formula; symmetry; theory; bulk modulus [GPa]
Cd₂ZnSeTe₂; I4̄m2, tetragonal; optB88-vdW; 41
ZnSnS3; R-3; PET-MAD-S 1.6+D3(BJ) (machine-learned potential); 42
Ca₃Cu₆As₃SbP₂; P31m, trigonal; MACE-MPA-0 (machine-learned potential); 59
Ta3PdPt2; P4/mmm; GGA-PBEsol; 257